compound; space group; system; theory; result; expt.
InGaS3; P31c; -; r2SCAN+rVV10; E_exfol 17.3 meV/Å^2; -
zinc-blende GaAs; F-43m; (100) surface; r2SCAN; E_surf 1.0 J/m2; GaAs (F-43m): surface energy = 0.87 J/m² ((110) face, fracture energy, fracture experiments)
Cr2WO6; Pbcn; -; r2SCAN+U; "density ρ 6.91 g/cm³; ΔE vs. competing phases 19 meV/atom"; Cr2WO6 (P42/mnm): density = 6680 kg/m³
TlGeAsO6; P-31c; wavelength: 589; HSE06 with independent particles, at long wavelengths; "HSE06 independent-particle refractive index in the long-wavelength limit 2.01; long-wavelength birefringence in the independent-particle approximation with HSE06 bands 0.002"; -